| compound | case | theory | remark | ΔV_vac relative to the unmodified surface, referenced to the bulk-like potential in the slab interior [eV] |
|---|---|---|---|---|
| initially clean anatase TiO2(101) after adsorption of 5.2 HF/nm² | 1.16 nm² supercell | RPBE//r²SCAN+rVV10 | - | 0.21 |
| monolayer MoS2, after replacing 1.4 S per nm² by F | 1.40 nm² cell | r²SCAN+rVV10 | - | 0.07 |
| originally adsorbate-free amorphous InGaZnO4 following an uptake of 12.0 HBr per nm² | 1.16 nm² supercell | r²SCAN+rVV10 | a rebuilt layer, which a real surface needn't reach; one patch of a glass that a learned potential made | 1.27 |
| hydroxylated rutile SnO2(110), with 4.7 terminal OH and 4.7 bridging OH per nm², after replacing 7.0 OH per nm² by Cl | 1.29 nm² supercell | RPBE//r²SCAN+rVV10 | sensitive to the slab's thickness | 1.08 |
| HF-covered hydroxylated α-Al2O3(0001) (bridging OH 15.3 nm⁻², HF 0.7 nm⁻²) | 1.37 nm² supercell | r²SCAN+rVV10 | a rebuilt layer, which a real surface needn't reach | 0.08 |
| InP (110) surface, bare before adsorption, with 20.4 × 10¹⁴ F atoms/cm² adsorbed | 1.47 nm² supercell | r²SCAN+rVV10 | a rebuilt layer, which a real surface needn't reach; this method missed its lab check on level shifts | 0.24 |
| Si(100)-p(2×2) + 6.8 HCl/nm², adsorbed on the bare buckled-dimer surface | 1.18 nm² supercell | RPBE//r²SCAN+rVV10 | a rebuilt layer, which a real surface needn't reach; r2SCAN+rVV10 missed its lab check on level shifts | 0.43 |
| fluorinated monoclinic ZrO2(001) carrying 7.5 μ-F per nm², after 0.9 HF per nm² have adsorbed | 1.07 nm² supercell | HSE06//r²SCAN+rVV10 | - | 0.07 |
| a rearranged form of amorphous Si3N4 with NH2 and NH, after replacing 3.4 NH2 per nm² by Br | 1.16 nm² cell | r²SCAN+rVV10 | a rebuilt layer, which a real surface needn't reach; one patch of a glass that a learned potential made | 1.19 |
| AlN(10-10), with one OH on each top Al and one H on each top N, after replacing 4.3 OH per nm² by Cl | 0.93 nm² supercell | HSE06//r²SCAN+rVV10 | the starting surface has a lower form | 1.16 |
| amorphous HfO2 with 6.7 OH per nm², after adsorbing 0.8 HCl per nm² | 1.20 nm² cell | RPBE//r²SCAN+rVV10 | a rebuilt layer, which a real surface needn't reach; one patch of a glass that a learned potential made | 0.29 |
| initially bare bixbyite In2O3(111) surface after replacement of 6.8 O/nm² with Cl (2 Cl per O replaced) | 1.78 nm² supercell | r²SCAN+rVV10 | a rebuilt layer, which a real surface needn't reach | 1.28 |
| wurtzite ZnO(0001), hydroxylated at 5.6 bridging OH per nm², with Br substituted for 5.5 OH per nm² | 1.08 nm² supercell | rev-vdW-DF2//r²SCAN+rVV10 | the polar slab has an unscreened field | 2.75 |
| (010)-oriented α-phase MoO3 (initially adsorbate-free) with 2 F substituted per O removed, at 0.8 O removed per nm² | 1.29 nm² supercell | rev-vdW-DF2//r²SCAN+rVV10 | the slab may be too thin | -0.05 |
| H adsorbed on clean Ge(100)-p(2×2) with tilted dimers, 1.6 atoms/nm² | 1.28 nm² supercell | rev-vdW-DF2//r²SCAN+rVV10 | r2SCAN+rVV10 missed its lab check on level shifts | 0.00 |
| Si0.5Ge0.5(100)-(2×1), with one H on each dimer atom, after adsorbing 3.3 HCl per nm² | 1.23 nm² cell | r²SCAN+rVV10 | a rebuilt layer, which a real surface needn't reach; one random arrangement of the alloy; this method missed its lab check on level shifts | 0.45 |
| free-OH-terminated a-SiO2 with 2.8 HCl/nm² adsorbed (rearranged structure) | 1.45 nm² supercell | r²SCAN+rVV10 | a rebuilt layer, which a real surface needn't reach; one patch of a glass that a learned potential made | 0.44 |
| rearranged form of fluorinated β-Ga2O3(010), with terminal F and bridging F, after replacing 2.2 O per nm² by 2 F each | 1.37 nm² supercell | r²SCAN+rVV10 | a rebuilt layer, which a real surface needn't reach | 0.23 |
| hydroxylated h-La2O3(0001) (rearranged, surface OH) after OH → Br substitution at 5.0 nm⁻² | 1.20 nm² supercell | r²SCAN+rVV10 | a rebuilt layer, which a real surface needn't reach | 2.71 |
| hydroxylated bixbyite Y2O3(111) (3.1 bridging OH nm⁻²) after exchange of 0.5 OH nm⁻² for Cl | 1.94 nm² supercell | r²SCAN+rVV10 | - | 0.34 |
| HCl-adsorbed GaN(10-10) (surface density 4.1 HCl nm⁻², no preadsorbed species) | 0.99 nm² supercell | rev-vdW-DF2//r²SCAN+rVV10 | - | 1.22 |
| GaAs (110) surface, bare before adsorption, with 3.0 × 10¹⁴ Cl atoms/cm² adsorbed | 1.35 nm² supercell | RPBE//r²SCAN+rVV10 | a rebuilt layer, which a real surface needn't reach; r2SCAN+rVV10 missed its lab check on level shifts | 0.63 |